tetragonal Co1 Ni4 Sc5 (P4/mmm, No. 123); HISS; net spin moment: 0.27 μB per atom
monoclinic In1 Mo1 O4 (001) surface (P2_1/c, No. 14), 3.6 Å thick; HSEsol; net spin moment: 0.17 μB per atom
hexagonal Ag1 Gd1 Mg1 (10-10) surface (P-62m, No. 189), 6.6 Å thick; r2SCAN (remark: not the ground state; doubtful: the cell's symmetry or starting geometry may have kept it from a lower structure); net spin moment: 2.71 μB per atom
Ca6AlFeO2 (Fm-3m); r2SCAN+SOC (remark: doubtful); net spin moment: 0.40 μB per atom